Calculated properties

alpha-quartz silicon(IV) oxide, (Cu_i–Hf_Si) defect complex, charge state 0, total spin 1/2, approximate point group C1 by r²SCAN on HSE06 geometries (remark: this charge is never the stable one) → net spin magnetization summed over all Cu sites 0.44 electrons, net spin magnetization summed over all Hf sites 0.18 electrons, net spin magnetization summed over all O sites 0.37 electrons, net spin magnetization summed over all Si sites 0.01 electrons
zinc monoxide, (Mg_Zn–Cu_Zn) defect complex, charge state 0, total spin 1/2, approximate point group C1 by r²SCAN on HSE06 geometries → net spin magnetization summed over all Cu sites 0.70 electrons, net spin magnetization summed over all Mg sites 0.00 electrons, net spin magnetization summed over all O sites 0.28 electrons, net spin magnetization summed over all Zn sites 0.03 electrons
C-type yttrium sesquioxide, Cu_Y, net charge -1, electron spin 1/2, host Y site with 6 bonds to O averaging 2.28 Å, symmetry close to C1 by DD-PBE0 on HSE06 geometries → net spin magnetization summed over all Cu sites 0.75 electrons, net spin magnetization summed over all O sites 0.24 electrons, net spin magnetization summed over all Y sites 0.01 electrons